Calculated properties

Q: What does DFT (r2SCAN) give for iron diiodide (Pnnm)?
A: The E<sub>f</sub> is -0.3 eV per atom.
When FeI2 (P-3m1) is measured, the formation enthalpy is -27 kcal/mol (298 K).

Q: What does DFT (r2SCAN) give for the beryllium aluminum titanium oxide BeAl<sub>2</sub>TiO<sub>6</sub> (P-1)?
A: The E<sub>f</sub> is -3.2 eV per atom.

Q: What does DFT-PBE give for RhPt4Ga2Si (Pbam)?
A: The E<sub>f</sub> is -0.6 eV per atom.

Q: What does DFT (r2SCAN) give for the lithium gadolinium chloride LiGdCl<sub>4</sub> (I4<sub>1</sub>/a)?
A: The E<sub>f</sub> is -2.4 eV per atom.